Simulation summary

PBEsol run on HfTiN2 (space group P4/mmm), (110) surface, 4.4 Å film finished: E_surf = 1.62 J/m2